DFT results

According to r2SCAN, S substituting for Al at the Σ5 (210)[001] symmetric tilt grain boundary in L12 Al3Sc (substituting for Al 2.2 Å from the boundary plane, one solute atom per 1.12 nm²) (remark: not checked against measurements) has an E<sub>seg</sub> vs. substitutional solute in bulk Al<sub>3</sub>Sc (E<sub>seg</sub> < 0: segregation favored) of -1.30 eV.